InGaZnO4 (amorphous, low density, 4.75 g/cm³), Zn atom (bonded to 5 O at 1.88 to 2.46 Å), defect-free, quenched sample 2 by HSE06 on r²SCAN geometries (remark: such values missed their lab check; a learned potential made the glass) → electric quadrupole interaction constant C_Q(⁶⁷Zn) -29.5 MHz
amorphous In-Ga-Zn oxide (In:Ga:Zn = 1:1:2), Zn atom (bonded to 4 O and 1 H; to 4 O without the defect; 2.00 Å from the defect) at an O vacancy holding two H (charge 0; as two H on metals; the missing O was bonded to 3 In and 1 Zn; nearest metals In at 2.1 Å, Zn at 2.3 Å, In at 2.5 Å, In at 2.6 Å and Zn at 3.4 Å) by LAK on r²SCAN geometries (remark: such values missed their lab check; a learned potential made the glass; includes a lasting rearrangement of the glass) → electric quadrupole interaction constant C_Q(⁶⁷Zn) 25.2 MHz
a-InGaZnO (In:Ga:Zn = 1:1:4), Zn atom (bonded to 4 O; 3.18 Å from the defect) at interstitial H (charge -1; as H on metal; nearest metals Zn at 1.7 Å, In at 1.9 Å, Zn at 2.5 Å, In at 2.9 Å and Zn at 3.2 Å) by HSE06 on r²SCAN geometries (remark: such values missed their lab check; a learned potential made the glass; usually not the lowest form at this charge) → electric quadrupole interaction constant C_Q(⁶⁷Zn) 21.4 MHz
a-GaZnO (Ga:Zn = 1:5), Zn atom (neighbours O at 1.96, 2.03 and 2.08 Å; H at 1.68 Å; nearest metal Zn at 2.81 Å; 1.68 Å from the defect) at an O vacancy holding two H (charge +2; as one H on metal and a hydroxyl; the missing O was bonded to 4 Zn; nearest metals Zn at 2.1 Å, Zn at 2.2 Å, Zn at 2.3 Å, Zn at 2.8 Å and Zn at 3.7 Å) by r2SCAN (remark: such values missed their lab check; a learned potential made the glass; the sign means little, as η is near 1) → electric quadrupole interaction constant C_Q(⁶⁷Zn) -13.1 MHz, η_Q 0.92
a-InZnO (In:Zn = 1:3), Zn atom (bonded to 4 O; to 5 O without the defect; 2.33 Å from the defect) at interstitial H (charge -1; as a hydroxyl; nearest metals Zn at 2.2 Å, Zn at 2.3 Å, Zn at 2.4 Å, Zn at 2.6 Å and In at 2.8 Å) by r2SCAN (remark: such values missed their lab check; a learned potential made the glass; it may ionize in a larger cell; metals trap two of the electrons, and in HSE06 such forms are almost never as stable as charge +1) → electric quadrupole interaction constant C_Q(⁶⁷Zn) 15.0 MHz, η_Q 0.65
amorphous In-Ga-Zn oxide (In:Ga:Zn = 1:3:6), Zn atom (bonded to 4 O; 3.98 Å from the defect) at an O vacancy (charge +2; the missing O was bonded to 1 Ga and 2 Zn; nearest metals Zn at 1.9 Å, Ga at 2.4 Å, Zn at 2.5 Å, Ga at 2.8 Å and Zn at 3.6 Å) by HSE06 on r²SCAN geometries (remark: such values missed their lab check; a learned potential made the glass; the sign means little, as η is near 1) → electric quadrupole interaction constant C_Q(⁶⁷Zn) -22.0 MHz
a-InGaZnO (In:Ga:Zn = 4:2:3), Zn atom (bonded to 4 O; 3.33 Å from the defect) at an O vacancy (charge 0; the missing O was bonded to 3 In; nearest metals In at 1.5 Å, In at 2.1 Å, In at 2.5 Å, Zn at 2.8 Å and Zn at 3.3 Å) by LAK on r²SCAN geometries (remark: such values missed their lab check; a learned potential made the glass) → electric quadrupole interaction constant C_Q(⁶⁷Zn) 27.2 MHz
a-InGaZnO (In:Ga:Zn = 5:1:6), Zn atom (bonded to 5 O; to 4 O without the defect; 3.89 Å from the defect) at interstitial H (charge -1; as H on metal; nearest metals In at 1.9 Å, In at 1.9 Å, In at 2.8 Å, Zn at 3.0 Å and Zn at 3.2 Å) by LAK on r²SCAN geometries (remark: such values missed their lab check; a learned potential made the glass; usually not the lowest form at this charge) → electric quadrupole interaction constant C_Q(⁶⁷Zn) -18.2 MHz
a-GaZnO (Ga:Zn = 1:2), Zn atom (bonded to 4 O; 3.56 Å from the defect) at an O vacancy holding one H (charge +1; as H on metal; the missing O was bonded to 2 Ga and 1 Zn; nearest metals Ga at 1.7 Å, Zn at 2.9 Å, Ga at 3.0 Å, Zn at 3.4 Å and Zn at 3.4 Å) by HSE06 on r²SCAN geometries (remark: such values missed their lab check; a learned potential made the glass; the sign means little, as η is near 1) → electric quadrupole interaction constant C_Q(⁶⁷Zn) 18.3 MHz
a-InZnO (In:Zn = 1:1), Zn atom (bonded to 5 O; 2.77 Å from the defect) at interstitial H (charge -1; as a hydroxyl; nearest metals In at 2.3 Å, In at 2.7 Å, Zn at 2.8 Å, In at 2.8 Å and Zn at 3.0 Å) by r2SCAN (remark: such values missed their lab check; a learned potential made the glass; it may ionize in a larger cell; metals trap two of the electrons, and in HSE06 such forms are almost never as stable as charge +1; includes a lasting rearrangement of the glass) → electric quadrupole interaction constant C_Q(⁶⁷Zn) -10.7 MHz, η_Q 0.67
a-InGaZnO (In:Ga:Zn = 1:3:2), Zn atom (bonded to 4 O; 3.43 Å from the defect) at interstitial H (charge -1; as H on metal; nearest metals Zn at 1.8 Å, In at 1.8 Å, Ga at 2.6 Å, Zn at 2.9 Å and Zn at 3.0 Å) by LAK on r²SCAN geometries (remark: such values missed their lab check; a learned potential made the glass; usually not the lowest form at this charge) → electric quadrupole interaction constant C_Q(⁶⁷Zn) 26.2 MHz
a-InGaZnO (In:Ga:Zn = 3:1:2), Zn atom (bonded to 4 O; 2.61 Å from the defect) at an O vacancy holding two H (charge +2; as one H on metal and a hydroxyl; the missing O was bonded to 2 In and 1 Ga; nearest metals Ga at 1.8 Å, In at 2.2 Å, In at 2.4 Å, Ga at 3.4 Å and Zn at 3.5 Å) by LAK on r²SCAN geometries (remark: such values missed their lab check; a learned potential made the glass) → electric quadrupole interaction constant C_Q(⁶⁷Zn) 20.8 MHz
a-InGaZnO (In:Ga:Zn = 2:1:2), Zn atom (bonded to 3 O; to 4 O without the defect; 1.71 Å from the defect) at an O vacancy (charge 0; the missing O was bonded to 2 In and 2 Zn; nearest metals Zn at 1.6 Å, Zn at 1.7 Å, In at 1.9 Å, In at 2.6 Å and Ga at 3.4 Å) by r2SCAN (remark: such values missed their lab check; a learned potential made the glass) → electric quadrupole interaction constant C_Q(⁶⁷Zn) 18.6 MHz, η_Q 0.36
a-InGaZnO (In:Ga:Zn = 3:2:1), Zn atom (bonded to 4 O and 1 H; to 5 O without the defect; 1.99 Å from the defect) at an O vacancy holding one H (charge -1; as H on metal; the missing O was bonded to 2 In and 1 Zn; nearest metals In at 2.0 Å, Zn at 2.3 Å, In at 2.5 Å, Ga at 2.8 Å and Ga at 3.4 Å) by LAK on r²SCAN geometries (remark: such values missed their lab check; a learned potential made the glass; it may ionize in a larger cell; metals trap two of the electrons, and in HSE06 such forms are almost never as stable as charge +1) → electric quadrupole interaction constant C_Q(⁶⁷Zn) 22.4 MHz
a-InZnO (In:Zn = 2:1), Zn atom (bonded to 4 O at 1.95 to 2.04 Å), defect-free, quenched sample 1 by LAK on r²SCAN geometries (remark: such values missed their lab check; a learned potential made the glass; the sign means little, as η is near 1) → electric quadrupole interaction constant C_Q(⁶⁷Zn) -14.5 MHz